Computed values

- RuMo2Se4 [P-1]: r2SCAN calculated E_gap 0.6 eV; vs experiment: RuMo2Se4 (Chevrel phase, R-3): band gap 1.3 eV
- Rb2HfS4 [Pbca]: r2SCAN+rVV10 calculated E_gap 2.4 eV
- MnZrO3 [R3c]: HSE06 calculated E_gap 4.5 eV
- La2UTc2 [C2/c]: r2SCAN+rVV10 calculated E_gap 0.0 eV
- Ba3NbAs3O [Pnma]: HSE06 calculated E_gap 1.6 eV
- Mg3CdS4 [P-43m]: TASK calculated E_gap 4.6 eV
- LiSbTeO6 [P-31c]: HSE06 calculated E_gap 4.3 eV
- RbLiTe [P4/nmm]: HSE06+D3 calculated E_gap 3.4 eV
- Ruddlesden–Popper Sr3V2O7 [I4/mmm]: r2SCAN+U calculated E_gap 0.5 eV